Calculated properties

When Ba$_3$Hf$_4$Ta$_4$O$_{21}$ (space group #63) is calculated with DFT-r2SCAN, the mean atomic volume is 14.2 Å3/atom.